First-principles data

| crystal | case | functional | remark | charge state with minimum formation energy at the GaN VBM [e] | equilibrium charge state with E_F at the conduction band edge of GaN [e] |
|---|---|---|---|---|---|
| near-interfacial nitrogen vacancy in the HfO₂/GaN(0001) system | 1.5 Å inside GaN from interface 1, HfO₂/GaN on the (0001) Ga face | r²SCAN | one site in one model; shallow levels aren't counted; the defect moves or rebonds away from this site; includes a wider rearrangement of the stack | 3 | 1 |
| •N=Si2 center near the Si₃N₄ interface with polar GaN surfaces | 2.5 Å into amorphous Si₃N₄ from interface 2 (N face, (000-1), of GaN) | r²SCAN | one site in one model; shallow levels aren't counted | 1 | -1 |
| V_O + H near the Al₂O₃/GaN(0001) interface | 1.1 Å into amorphous Al₂O₃ from interface 1 (Ga face, (0001), of GaN) | TASK | one site in one model; shallow levels aren't counted; the passivant doesn't stay bonded at the defect; includes a wider rearrangement of the stack; its depth differs with its charge | 3 | -1 |
| interstitial oxygen close to the interface between Al₂SiO₅ and GaN(0001) | 1.3 Å into the GaN from interface 2, the N face, (000-1), of GaN against Al2SiO5, bonded to 4 Ga at charge +2, bonded to 3 Ga at charge -2 | HISS | one site in one model; shallow levels aren't counted; includes a wider rearrangement of the stack; the defect moves or rebonds away from this site; its depth differs with its charge | 2 | -2 |
| O vacancy plus H close to the interface between SiO₂ and a polar face of GaN | 1.2 Å into amorphous SiO₂ from interface 1 (Ga face, (0001), of GaN) | TASK | one site in one model; shallow levels aren't counted; the passivant doesn't stay bonded at the defect; includes a wider rearrangement of the stack | 3 | -1 |
| N vacancy near the pseudomorphic Al₀.₅Ga₀.₅N/GaN(0001) interface | 1.5 Å into Al₀.₅Ga₀.₅N from interface 2, N-face (000-1) GaN against Al₀.₅Ga₀.₅N, site bonded to 2 Al + 2 Ga | HISS | one site in one model; shallow levels aren't counted | 3 | -1 |